Simulation summary

When a (110) film of Hf2Au3 (about 7 Å thick) is calculated with DFT (LDA), the work function Φ is 4.6 eV.
When the ordered Hf0.5Ti0.5B2 (100) surface in I-4m2, No. 119 (6.4 Å thick film) is calculated with hybrid DFT (HSE06), the work function Φ is 4.6 eV.
When the Fe2V3 (110) surface in P4/mmm, No. 123 (8.1 Å thick film) is calculated with DFT (r2SCAN) (remark: doubtful), the work function Φ is 4.4 eV.
We ran MVS on the (100) surface of LaRuNAs in P4/nmm (8.1 Å film) and found that its work function Φ is 3.1 eV.